Computed values

HSE06 gives Ba4MgTe5 (I4/mmm) a calculated minimum direct energy gap of 1.921 eV.

DD-r2SCANH predicts that Na2ThAs2 (sodium thorium arsenide) (P-3m1, trigonal) has a calculated minimum direct energy gap of 2.426 eV.

r2SCAN0 gives YSc3O8 (Cm) (+1.6% biaxial strain in the (010) plane, other dimensions held) a calculated minimum direct energy gap of 6.515 eV.

PBEsol0 predicts that MgPb4SSe4 (R3m, rhombohedral) has a calculated minimum direct energy gap of 2.194 eV.

evGW0@r2SCAN gives Cd3Se5Sn3Te (P3m1, trigonal) a calculated minimum direct energy gap of 1.532 eV.

HSE06 gives ZrPtPb (F-43m) a calculated minimum direct energy gap of 2.046 eV.

r2SCAN predicts that CdMg2Se2Te (Cmc21, orthorhombic) (-2% uniaxial strain along [100]) has a calculated minimum direct energy gap of 2.394 eV.

r2SCANh predicts that Br5IInNa2Y (P1, triclinic) (on the lattice of Na2InSbIBr5) has a calculated minimum direct energy gap of 4.073 eV.